formula, symmetry, case, method, result
trigonal Hg2Zn4S5Se, P3m1, "substitutional Ga on the Hg site (site 1 of 2), 1 in 6", r²SCAN, lattice parameter a 3.944 Å; lattice constant c 19.63 Å; avg. dopant–NN distance (4 neighbors) 2.303 Å; ΔV_atom/V_atom -0.334 %
rhombohedral Sr2Ir3Rh, R-3m, "substitutional Na on the Sr site, 1 in 8", PBEsol, lattice parameter a 5.333 Å; lattice constant c 13.40 Å; avg. dopant–NN distance (16 neighbors) 3.112 Å; ΔV_atom/V_atom -1.095 %
tetragonal Ti4RhCo, P4/mmm, -, PBEsol, lattice parameter a 2.995 Å; lattice constant c 9.573 Å
rhombohedral La4Ga2Al, R-3m, "substitutional Sn on the Ga site, 1 in 8", r²SCAN, lattice parameter a 5.312 Å; lattice constant c 25.89 Å; avg. dopant–NN distance (11 neighbors) 3.479 Å; ΔV_atom/V_atom 1.702 %
WMoS2Te2, Pmm2, -, r²SCAN+rVV10, lattice parameter a 3.360 Å; lattice constant b 13.61 Å; lattice constant c 5.770 Å
Co3Pt4Ni, I4/mmm, -, r²SCAN, lattice parameter a 3.808 Å; lattice constant c 14.69 Å
tetragonal Ni4Cu3Zn, I4/mmm, "substitutional In on the Zn site, 1 in 4", r²SCAN, lattice parameter a 3.993 Å; lattice constant c 11.29 Å; avg. dopant–NN distance (8 neighbors) 2.558 Å; ΔV_atom/V_atom 1.906 %
monoclinic Hf3SnSe8, P2/m, -, HSE06+D3, lattice parameter a 6.379 Å; lattice constant b 7.537 Å; lattice constant c 6.512 Å; density 6.821 g/cc; mean nearest-neighbour (NN) spacing 2.668 Å; β (conventional cell) 90.00 degrees